First-principles data

| Formula | System | Method | Remark | Result |
|---|---|---|---|---|
| gas-phase reaction SiH2Cl2 + NH3 → SiH2Cl(NH2) + HCl | - | ωB97M(2)//PBE0-D3(BJ) | not checked against measurements; the barrier from the reactants' complex may be much higher | one-step enthalpic barrier at 298 K, measured from the isolated reactants 41.0 kJ mol⁻¹ |
| gas-phase reaction Al(iPr-amd)Cl2 → AlHCl2 + CH3CH(CH3)NC(CH3)NC(CH3)CH3 | iPr-amd: N,N'-diisopropylacetamidinate | r²SCAN-D4//PBE0-D3(BJ) | the same calculation in ωB97M-V missed its lab check on main-group barriers; the saddle lies below the separated products; a bond opens before this saddle, over an unknown barrier | one-step enthalpy of activation, 298 K 169.9 kJ mol⁻¹ |
| ligand-exchange pathway from SiCl$_{4}$ + Al(CH$_{3}$)$_{3}$ to SiCl$_{3}$CH$_{3}$ + Al(CH$_{3}$)$_{2}$Cl in the gas phase | - | PW6B95-D3(BJ)//ωB97X-D3(BJ) | not checked against measurements | activation enthalpy at 298 K relative to the separated reactants on the singlet surface 63.9 kJ mol⁻¹ |
| the gas-phase reaction RuCp2 + H2 → RuCpH + CpH | - | CCSD(T)//PBE0-D3(BJ) | not checked against measurements; the saddle lies below the separated products; oxidative addition wasn't searched | one-step enthalpic barrier at 298 K, measured from the isolated reactants 198.5 kJ mol⁻¹ |
| gas-phase ligand exchange SiCl4 + Al(N(CH3)2)3 → SiCl3N(CH3)2 + Al(N(CH3)2)2Cl | - | PBE0-D3(BJ)//ωB97X-D3(BJ) | not checked against measurements | activation enthalpy at 298 K relative to the separated reactants on the singlet surface 7.1 kJ mol⁻¹ |
| gas-phase reaction AsEt3 → AsHEt2 + C2H4 | - | PBE0-D3(BJ) | not checked against measurements | Δ‡H at 298 K (one step) 262.2 kJ mol⁻¹; entropy of activation at 298 K and 1 bar (one step) 7 J/(mol K) |
| the gas-phase reaction ZrCl3(NHEt) → ZrHCl3 + HN=CHMe | - | CCSD(T)//PBE0-D3(BJ) | not checked against measurements; the saddle lies below the separated products | Δ‡H at 298 K (one step) 163.0 kJ mol⁻¹ |
| gas-phase reaction Sn(tBu)4 → SnH(tBu)3 + Me2C=CH2 | - | PBE0-D3(BJ) | not checked against measurements | Δ‡H at 298 K (one step) 328.4 kJ mol⁻¹; entropy of activation at 298 K and 1 bar (one step) 32 J/(mol K) |
| the gas-phase reaction FeCp2 + HF → FeCpF + CpH | - | r²SCAN-D4//PBE0-D3(BJ) | not checked against measurements; the program warned about an electronic state; the products need a change of spin; the barrier from the reactants' complex may be much higher | one-step enthalpic barrier at 298 K, measured from the isolated reactants 149.0 kJ mol⁻¹ |
| gas-phase oxidative addition RhCp + NH3 → RhH(NH2)Cp | - | PBE0-D3(BJ)//ωB97X-D3(BJ) | the same calculation in ωB97M-V missed its lab check on activation energies | Δ‡H at 298 K (triplet PES, referenced to separated reactants) 5.7 kJ mol⁻¹ |
| gas-phase reaction GeCl3(NHEt) → GeHCl3 + HN=CHMe | - | PBE0-D3(BJ) | not checked against measurements | Δ‡H at 298 K (one step) 272.5 kJ mol⁻¹; entropy of activation at 298 K and 1 bar (one step) -7 J/(mol K) |
| gas-phase reaction TiCp(NMe2)3 + H2O → Ti(NMe2)3(OH) + CpH | - | ωB97M(2)//PBE0-D3(BJ) | not checked against measurements; the barrier from the reactants' complex may be much higher | one-step enthalpic barrier at 298 K, measured from the isolated reactants 99.0 kJ mol⁻¹ |
| gas-phase reaction AlH2(Me-amd) → AlH2(CH3) + CH3NCNCH3 | Me-amd: N,N'-dimethylacetamidinate | r²SCAN+rVV10//PBE0-D3(BJ) | the same calculation in ωB97M-V missed its lab check on main-group barriers; the saddle lies below the separated products; a bond opens before this saddle, over an unknown barrier | one-step enthalpy of activation, 298 K 234.1 kJ mol⁻¹ |
| gas-phase reaction InH2(NEt2) → InH + HNEt2 | - | ωB97M(2)//PBE0-D3(BJ) | not checked against measurements | Δ‡H at 298 K (one step) 196.3 kJ mol⁻¹ |
| gas-phase reaction BiH2Ph → BiH + C6H6 | - | ωB97M(2)//PBE0-D3(BJ) | not checked against measurements; the products need a change of spin | Δ‡H at 298 K (one step) 121.8 kJ mol⁻¹ |
| gas-phase oxygen transfer Ru(chd)(CO)2 + N2O → RuO(chd)(CO)2 + N2 | chd: 1,3-cyclohexadiene | PW6B95-D3(BJ)//ωB97X-D3(BJ) | the same calculation in ωB97M-V missed its lab check on activation energies; a lower saddle may exist | activation enthalpy at 298 K relative to the separated reactants on the singlet surface 123.8 kJ mol⁻¹ |
| gas-phase reaction La(dmap)3 + H2O → La(OH)(dmap)2 + Hdmap | dmap: 1-dimethylamino-2-propoxo | ωB97M-V//PBE0-D3(BJ) | not checked against measurements; the saddle lies below the separated products; the reactants first form a complex; the barrier from the reactants' complex may be much higher | one-step enthalpic barrier at 298 K, measured from the isolated reactants -61.4 kJ mol⁻¹; ΔG^‡ at 298 K, 1 bar for one step, referenced to isolated reactants -12 kJ mol⁻¹; ΔG^‡ at 500 K, 1 bar for one step, referenced to isolated reactants 21 kJ mol⁻¹; ΔG^‡ at 700 K, 1 bar for one step, referenced to isolated reactants 53 kJ mol⁻¹ |
| gas-phase reaction GaH2(NiPr2) → GaH3 + iPrN=CMe2 | - | ωB97M(2)//PBE0-D3(BJ) | not checked against measurements | Δ‡H at 298 K (one step) 134.6 kJ mol⁻¹ |
| the gas-phase reaction GaH2Et → GaH3 + C2H4 | - | ωB97M-V//PBE0-D3(BJ) | this method missed its lab check | Δ‡H at 298 K (one step) 136.9 kJ mol⁻¹; ΔG^‡ for one step at 298 K, 1 bar 143 kJ mol⁻¹; ΔG^‡ for one step at 500 K, 1 bar 147 kJ mol⁻¹; ΔG^‡ for one step at 700 K, 1 bar 150 kJ mol⁻¹ |
| gas-phase formation of BCl$_{2}$NH$_{2}$ and HCl from BCl$_{3}$ and NH$_{3}$ by protonolysis | - | PW6B95-D3(BJ)//ωB97X-D3(BJ) | the same calculation in ωB97M-V missed its lab check on activation energies | activation enthalpy at 298 K relative to the separated reactants on the singlet surface 19.2 kJ mol⁻¹ |
| gas-phase abstraction Ir(EtCp)(cod) + H → Ir(cyclo[C(CH2CH2)CHCHCHCH])(cod) + H2 | cod: 1,5-cyclooctadiene | PBE0-D3(BJ)//ωB97X-D3(BJ) | the same calculation in ωB97M-V missed its lab check on activation energies | ΔH‡(298 K) relative to separated reactants on the doublet surface 24.6 kJ mol⁻¹ |
| gas-phase reaction Si(OiPr)4 → SiH(OiPr)3 + Me2CO | - | ωB97M(2)//PBE0-D3(BJ) | not checked against measurements | Δ‡H at 298 K (one step) 296.7 kJ mol⁻¹ |
| reaction Ti(CH$_{3}$)Cl$_{3}$(g) + SiH$_{4}$(g) → Ti(SiH$_{3}$)(CH$_{3}$)Cl$_{2}$(g) + HCl(g) | - | PBE0-D3(BJ)//ωB97X-D3(BJ) | not checked against measurements; the saddle lies below the separated products | activation enthalpy at 298 K relative to the separated reactants on the singlet surface 170.3 kJ mol⁻¹ |
| gas-phase reaction Zr(NMe2)(OMe)3 → ZrH(OMe)3 + MeN=CH2 | - | PBE0-D3(BJ) | not checked against measurements; the saddle lies below the separated products | Δ‡H at 298 K (one step) 174.8 kJ mol⁻¹; entropy of activation at 298 K and 1 bar (one step) -16 J/(mol K) |
| gas-phase abstraction Ir(EtCp)(chd) + H → Ir(cyclo[C(CHCH3)CHCHCHCH])(chd) + H2 | chd: 1,3-cyclohexadiene | r²SCAN-D4//ωB97X-D3(BJ) | the same calculation in ωB97M-V missed its lab check on activation energies | ΔH‡(298 K) relative to separated reactants on the doublet surface -10.3 kJ mol⁻¹ |
| gas-phase reaction ZnH(OiPr) → ZnH2 + Me2CO | - | CCSD(T)//PBE0-D3(BJ) | not checked against measurements | Δ‡H at 298 K (one step) 131.0 kJ mol⁻¹ |
| ligand-exchange pathway from NiCl$_{2}$ + Si$_{2}$H$_{6}$ to NiHCl + SiH$_{3}$SiH$_{2}$Cl in the gas phase | - | PBE0-D3(BJ)//ωB97X-D3(BJ) | not checked against measurements; the saddle lies below the separated products | Δ‡H at 298 K (triplet PES, referenced to separated reactants) 23.6 kJ mol⁻¹ |
| gas-phase reaction Sn(vinyl)Cl3 → SnHCl3 + C2H2 | - | PBE0-D3(BJ) | not checked against measurements | Δ‡H at 298 K (one step) 352.1 kJ mol⁻¹; entropy of activation at 298 K and 1 bar (one step) -3 J/(mol K) |
| the gas-phase reaction Zr(CH3O)(MeCp)2(CH3) → Zr(HCHO)(MeCp)2 + CH4 | - | PBE0-D3(BJ) | the same calculation in ωB97M-V missed its lab check on main-group barriers | one-step enthalpy of activation, 298 K 126.2 kJ mol⁻¹; activation entropy at 298 K and 1 bar (one step) -30 J/(mol K) |
| gas-phase ligand exchange Ir(MeCp)(cod) + Al(CH3)3 → Ir(CH3)(cod) + Al(MeCp)(CH3)2 | cod: 1,5-cyclooctadiene | PBE0-D3(BJ)//ωB97X-D3(BJ) | not checked against measurements; the saddle lies below the separated products; part of the path wasn't followed, so the barrier may be higher | activation enthalpy at 298 K relative to the separated reactants on the singlet surface 30.4 kJ mol⁻¹ |
| gas-phase reaction CH3F → CHF + H2 | - | CCSD(T)//ωB97M-V | the same calculation in ωB97M-V missed its lab check on main-group barriers | one-step enthalpy of activation, 298 K 402.0 kJ mol⁻¹ |
| gas-phase reaction Al(CH3CH(CH3)O)(CH3)2 + B(OH)(OSiH3)2 → Al(OB(OSiH3)2)(CH3CH(CH3)O)(CH3) + CH4 | second reactant: a molecular model of boron's hydroxyl; surface modeled: silica | PW6B95-D3(BJ)//ωB97X-D3(BJ) | not checked against measurements | activation enthalpy at 298 K relative to the separated reactants on the singlet surface -18.6 kJ mol⁻¹ |